First-principles data

[DFT-r2SCAN] Ag4S4Sb (Cmcm, No. 63), Sb-121 Mossbauer data: Sb isomer shift δ (vs. InSb) = -3.24 mm/s, Sb quadrupole coupling constant = 2.44 mm/s, V_zz(Sb) = -5.56 ×10²¹ V/m², antimony electric field gradient (EFG) asymmetry parameter = 0.86
[r²SCAN+rVV10] Ce2CsCuS4 (Cmcm, No. 63): mean Cs Bader volume = 34.3 Å^3, mean Ce Bader volume = 20.6 Å^3, mean Cu Bader volume = 14.0 Å^3, mean S Bader volume = 30.0 Å^3
[r²SCAN+U+rVV10] C5H6N2NiO6 (P-1): energy above the ground-state hull = 140 meV atom⁻¹, density = 2.24 g/cm^3
[GW (G0W0 from r²SCAN)] GaMgO4V (Imma, No. 74): calculated smallest direct band-gap energy E_g,dir = 2.53 eV, calculated band gap including spin-orbit coupling = 2.34 eV, VBM quasiparticle weight Z = 0.70, CBM quasiparticle weight Z = 0.70
[DFT-r2SCAN] LiO4SiY (P2_1/c, No. 14): V_zz(Si) = 1.94 ×10²¹ V/m², silicon electric field gradient (EFG) asymmetry parameter = 0.47
[r²SCAN shifted to the HSE06 gap] cotunnite HfO2 (Pnma): direct-transition absorption onset at α = 1 × 10⁴ cm⁻¹ = 5.89 eV, calculated absorption onset energy minus bandgap = 0.91 eV, direct-transition absorption onset at α = 10 × 10⁴ cm⁻¹ = 6.62 eV, direct absorption coefficient at 589 nm = 0.00 per μm, limiting efficiency of a 0.5-micrometre-thick solar cell based on the direct absorption spectrum = 0.0 %
[r²SCAN+U shifted to the HSE06 gap] F6InMnSc (P312, No. 149): direct-transition absorption onset at α = 1 × 10⁴ cm⁻¹ = 5.14 eV, calculated absorption onset energy minus bandgap = 0.36 eV, direct-transition absorption onset at α = 10 × 10⁴ cm⁻¹ = 5.19 eV, direct absorption coefficient at 589 nm = 0.00 per μm, limiting efficiency of a 0.5-micrometre-thick solar cell based on the direct absorption spectrum = 0.0 %
[r²SCAN+U+rVV10] Cl6CrMgSn (Cc, No. 9): mean Bader charge on magnesium atoms = 1.74 e, mean Bader charge on chromium atoms = 1.40 e, mean Bader charge on tin atoms = 1.38 e, mean Bader charge on chlorine atoms = -0.75 e
[DFT-r2SCAN] MnSc2Se4 (C2/m): V_zz(Mn) = -1.67 ×10²¹ V/m², manganese electric field gradient (EFG) asymmetry parameter = 0.48, size of the Mn NMR quadrupolar coupling C_Q = 13.3 MHz, frequency of the uppermost Mn NQR line = 3.83 MHz, V_zz(Sc) = 0.28 ×10²¹ V/m², scandium electric field gradient (EFG) asymmetry parameter = 0.85
[DFT-r2SCAN] CuNi4Pt (Cmmm, No. 65): N(E_F) with SOC = 1.30 per eV per atom, E_coh with spin-orbit coupling = 4.58 eV atom⁻¹
[DFT-r2SCAN] Y2AlSiC (P21/m): mean Y Bader volume = 15.9 Å^3, mean Al Bader volume = 10.2 Å^3, mean Si Bader volume = 35.2 Å^3, mean C Bader volume = 21.0 Å^3
[DFT-HSE06] Cl8CsGa2In (P-3, No. 147): calculated smallest direct band-gap energy E_g,dir = 4.48 eV, calculated band gap including spin-orbit coupling = 4.47 eV
[DFT-r2SCAN] AgAu5Zn6 (Cmmm): ε_2^inter(3 eV) = 9.7, ε_2^inter(5 eV) = 3.4
[r²SCAN+rVV10] AuCl6Rb3 (P2_1/c, No. 14): calculated VBM–CBM gap = 1.85 eV
[GW (G0W0 from r²SCAN)] CdMg2Te3 (Cc, No. 9): calculated smallest direct band-gap energy E_g,dir = 3.28 eV, VBM quasiparticle weight Z = 0.78, CBM quasiparticle weight Z = 0.81, calculated band gap including spin-orbit coupling = 3.02 eV, calculated spin-orbit-corrected direct band-gap energy = 3.02 eV
[DFT-r2SCAN] Y5Sc (Cmmm): net magnetic moment μ = 0.22 μB per atom